Formula; Case; Method; Result
fifth intermediate in the aqueous cleavage of the Si-N bond of Si(NH2)F2-NHSiH3 (a cluster model of silicon nitride) by F⁻; "3 further explicit waters, etchant at 1 mol/L, associative path; at this point: adduct"; B3LYP-D4/C-PCM; "interatomic distance r(Si-N) for the bond to the departing group 1.939 Å; new Si–O bond length 1.739 Å; angle of the new bond relative to the bond to the leaving group 88 °"
fourth transition state in the aqueous cleavage of the Si-N bond of Si(NH2)2(OH)-NHSiH3 (a cluster model of silicon nitride) by HF; "3 further explicit waters, etchant at 1 mol/L, associative path; at this point: Si-F forms"; B3LYP-D4/C-PCM; "interatomic distance r(Si-N) for the bond to the departing group 1.733 Å; magnitude of the imaginary wavenumber 116 cm^-1; r(Si–F, forming) 2.507 Å; angle of the bond being formed to the leaving-group bond 174 °"
second transition state in the aqueous cleavage of the Si-N bond of Si(OSiH3)3-NHSiH3 (a cluster model of silicon oxynitride) by OH⁻; "3 further explicit waters, etchant at 1 mol/L, associative path; at this point: H transfer"; B3LYP-D4/C-PCM; "interatomic distance r(Si-N) for the bond to the departing group 1.913 Å; magnitude of the imaginary wavenumber 1050 cm^-1"
gaseous Si(NMe2)2(OEt)⁺; singlet, cation of: bis(dimethylamido)(ethoxo)silicon; ωB97X-D3(BJ); "center–ligand internuclear distance R(Si–N) 1.650 Å; d(Si–O) 1.576 Å; N–Si–N angle 123 °; smallest angle between Si–N and Si–O bonds at the same Si atom 116 °; maximum N-Si-O angle 122 °"